Simulation summary

crystal, symmetry, case, theory, remark, result, lab value
KRb3Cs2At6, "Cm, #8", -, N12, -, formation energy -1.43 eV/atom, -
NiPd2IrGe2, "P-4m2, #115", -, vdW-DF-cx, -, formation energy -0.35 eV/atom, -
Ga7N2P5, "R3m, #160", -, HISS, -, calculated band gap 0.38 eV, -
RbFeSe2, C2/c, -0.8% biaxial strain in the (010) plane, HSE06, -, volume 31.3 Å³/atom, -
Ga2CuLiSeS3, "P1, #1", -, rMS-RPBEl, -, hole mass (harmonic mean over directions) 0.719 m_e, -
TlSc2O4F, "C2/m, #12", -, mTASK, -, calculated smallest direct gap 2.819 eV, -
AgKC2, "P4/mmm, #123", -, optB88-vdW, -, formation energy 0.23 eV/atom, -
WCo2Si6, "C222, #21", -, PBEsol, -, formation energy -0.19 eV/atom, -
Pt3Nb, "I4/mmm, #139", -, AM05, -, density of states within about 0.2 eV of the Fermi level 0.514 states/eV per atom; mean Fermi velocity 4.631 10⁵ m/s, -
Al2Ti6O, "Fm-3m, #225", -, PBEsol, -, formation energy -0.90 eV/atom, -
PtIrMo4Nb2, "Pmmm, #47", -, SCAN, -, density of states within about 0.2 eV of the Fermi level 1.046 states/eV per atom, -
LuMo5, P4/mmm, "+1% uniaxial strain along [100], other dimensions held", HSE06, without LO-TO splitting, highest zone-center phonon frequency 276 cm-1, -
K2TiF4Cl2, C2/m, -, r²SCAN, -, volume 19.2 Å³/atom, -
ordered KCuSe0.5S0.5, "C2/m, #12", -, HSE06, -, formation energy -0.84 eV/atom, -
InCuAuHf, "F-43m, #216", -, PBEsol, without LO-TO splitting, highest zone-center phonon frequency 142 cm-1, -
silicon carbide (SiC), "P3m1, #156", +3% biaxial (11-20) strain at constant perpendicular cell length, PBEsol, -, calculated band gap 1.43 eV, "unstrained SiC (4H, P63mc): band gap 3.3 eV (indirect)"